Simulation summary

compound & symmetry & system & method & remark & result \\
\hline
MgHg4Te5 & R3m & (010) surface, 6.9 Å film & HSE06 & doubtful: the cell's symmetry or starting geometry may have kept it from a lower structure & calculated Eg^dir 1.628 eV \\
ordered PbS0.75Se0.25 & P21/m & - & PBEsol & without LO-TO splitting & highest Γ-point phonon frequency 219 cm^-1 \\
Cs2SrCdAs2 & P-4m2 & neutral Ar interstitial, 48-atom cell & HSE06 & - & calculated largest Eg near the Fermi energy 1.286 eV; calculated energy gap between occupied and unoccupied states 1.286 eV \\
MgCd2SSe2 & P3m1 & - & HSE06 & - & CBM effective mass 0.22 m_0 \\
NbNi2 & - & slab cut parallel to the (001) plane, about 11 Å thick (on the ordered crystal's own axes), with Ti for the outermost Nb & r²SCAN & - & electron work function 4.42 eV \\
GdO2 & C2/m & - & PBEsol & - & average volume per atom 13.2 Å³ per atom \\
CoNiInSb & Pmma & - & AM05 & - & magnetization M 0.19 μB per atom \\
CaRhBi & Pnma & (010) surface, 4.7 Å film & r²SCAN+SOC & - & electron work function 3.21 eV \\